DFT results

According to SevenNet-0 (machine-learned potential), TiMoAgAl in Pmmm (remark: doubtful: it relaxed to a cell whose proportions differ from the given one's by over 8%; without LO-TO splitting) has a highest optical phonon frequency at Γ of 285 cm⁻¹.
According to GGA-PBEsol, Au2Cs3I in #71 has a me* of 0.47 m0.